Simulation summary

compound  symmetry  case  functional  remark  result
Nb3Ta10  P-1  (010) facet, film 16.2 angstroms in thickness  SG4  doubtful: it includes the strain energy of another functional's geometry  specific surface energy 2.99 J m-2
Al4MnRu5  P4/mmm  (110) facet, film 4.2 angstroms in thickness  PBEsol+SOC  -  electronic density of states near the Fermi level (within about 0.2 eV) 1.252 states/eV per atom; largest atomic spin magnetic moment 2.784 μB; maximum absolute site-resolved orbital moment m_orb 0.036 μB
Co3Zn  R-3m  -  DFT-PBEsol  -  vL (polycrystal) 5.753 km/s; S-wave velocity of the polycrystalline material 2.946 km/s; Debye temperature from elastic constants 442.2 K
CuGaMn  P-62m  (10-10) facet, film 8.1 angstroms in thickness  vdW-DF-cx  -  work function φ 4.27 eV
Y2Sc4Sn3O2  I4/mmm  (101) surface, 12.8 Å film  MACE-MPA-0 (machine-learned potential)  -  specific surface energy 1.03 J m-2
Co2Ge2Ni  Pmma  Au at the Co position (Au_Co) (10-fold site), 1 out of 12  MACE-MPA-0 (machine-learned potential)  -  substitution energy E_sub 1.36 eV
AgCaGaMg  F-43m  (110) facet, film 12.2 angstroms in thickness  r2SCAN+SOC  -  work function φ 3.39 eV
AuCdCsSe2  C2/m  -  DFT-r2SCAN  -  lattice constant a 6.767 Å; lattice parameter b 14.40 Å; lattice constant c 6.455 Å
N2Zr3  Immm  neutral N vacancy (V_N), 35-atom supercell, Zr-rich conditions  DFT-HSE06  doubtful: it includes the strain energy of another functional's geometry  ΔEf 0.12 eV
CuOSZn  P3m1  (11-20) facet, film 5.0 angstroms in thickness  DFT-PBEsol  -  electronic density of states near the Fermi level (within about 0.2 eV) 0.799 states/eV per atom
CuPdSn2  P-3m1  (11-20) facet, film 6.1 angstroms in thickness  r2SCAN+SOC  -  work function φ 4.25 eV
Mg4Pt3  R-3m  -  HSEsol  -  electronic density of states near the Fermi level (within about 0.4 eV) 0.277 states/eV per atom